Simulation summary

crystal	space group	case	method	result	expt.
Li2CaSiO4	I-42m, no. 121	compare: mixture	LDA against the same mixture	energy in LDA above the mixture of its competing phases -26 meV per atom	-
Li2Eu2SbAs	P2_1/m, no. 11	-	r²SCAN	density 5.95 g/cm³; energy above competing phases 14 meV/atom; cohesive energy 3.30 eV/atom; states at Fermi level 0.12 per eV per atom	-
SrBe2CrN4	P31c, no. 159	-	r²SCAN	net magnetic moment 0.00 μB/atom	-
ScTeI	Pmmn, no. 59	gap: HSE06, wavelength: 589, thickness: 500	r²SCAN+D4	calculated Kane energy of the transition across the least direct gap 0.00 eV	-
Cs2NaFe2S4	C2, no. 5	-	r²SCAN	volume 28.1 Å³/atom	-
Cs2AgSbBr6 double perovskite	Fm-3m	-	r²SCAN	density 4.56 g/cm³; energy above competing phases -3 meV/atom; cohesive energy 2.72 eV/atom	-
TlLaSe2	P63/mmc	-	HSEsol	formation energy -1.58 eV/atom	-
chalcopyrite AgInS2	-	-	GGA-PBE	calculated band gap 0.33 eV	band gap = 1.87 eV (chalcopyrite, direct)
Mn(OH)3	Cc, no. 9	-	r²SCAN+U+rVV10	calculated least direct gap 0.48 eV	-
Zr5Sn	P-62m, no. 189	-	r²SCAN	formation energy -0.20 eV/atom	-
K4HgAs2	R-3m, no. 166	-	a fit to the RPA's screening (on r²SCAN's bands)	inverse range of the screening 1.04 Å⁻¹	-
AsTeI	C2/m, no. 12	-	r²SCAN+rVV10	formation energy -0.12 eV/atom	-
Ca7Zr3Sb2O18	P1, no. 1	-	diffusion Monte Carlo on cohesion (with LDA's fixed nodes, against r²SCAN)	correction by diffusion Monte Carlo to the cohesive energy 0.05 eV per atom	-
LiBiP2O7	C2, no. 5	-	DD-r²SCANH with spin-orbit coupling	calculated band gap 5.51 eV	-
Ag3NbS4	P-43m, no. 215	-	HSE	calculated band gap 2.56 eV	-
CsS2O6F	P1, no. 1	-	HSE	net magnetic moment 0.00 μB/atom	-